Calculated properties

## Rb3BiAs6Se12 (space group P-3, No. 147), lattice fixed to that of K3BiAs6Se12
r2SCAN meta-GGA results
computed VBM–CBM gap: 1.81 eV

## SrOs2O6 (space group P63/mcm)
DFT-LDA results
volume per atom: 13.3 Å³ per atom

## TiSn2SSe5 (space group P3m1)
r2SCAN+rVV10 results
volume per atom: 24.6 Å³ per atom

## LaIrSbO6 (space group P312, No. 149), -3% isotropic strain within the (0001) plane
LDA (VWN) results
net magnetization: 0.10 Bohr magnetons per atom

## NbIrPb (space group F-43m)
r2SCAN+SOC results
remark: doubtful: it includes the strain energy of another functional's geometry
E_f: -0.28 eV atom⁻¹

## BaSnZr2O6 (space group Amm2, No. 38)
DFT (PBEsol) results
effective mass of electrons: 0.68 m₀

## CSe2 (space group P42/mnm, No. 136)
GLLB-SC results
remark: doubtful
harmonic average of the effective mass of holes over crystal directions: 1.047 m₀

## C32H34N2O2Se2 (space group P-1)
r2SCAN+rVV10 results
harmonic average of the effective mass of holes over crystal directions: 4.122 m₀